Calculated properties

At the HSE06 level, Zn$_5$Mg$_3$O$_8$ (space group #31) shows a calculated minimum vertical gap between the valence and conduction bands of 2.86 eV, a density ρ of 4.57 g/cm3 and a ΔE vs. competing phases of 41 meV per atom.
According to r²SCAN+rVV10, the (102) surface plane of (C$_2$H$_6$)(CH$_4$)(HCl)$_2$(PCl$_2$F) (space group #1) (remark: perhaps lowered by a distortion) has a surface energy per unit area of 0.10 J/m^2.
According to r²SCAN, Ta$_3$Y$_2$NdO$_{12}$ (space group #15) has a volume of 12.6 A^3/atom.
According to r²SCAN+rVV10, a Bi$_2$Mg$_3$LiCsSe(100) slab (space group #39) has a valence band maximum below the vacuum level of 2.42 eV.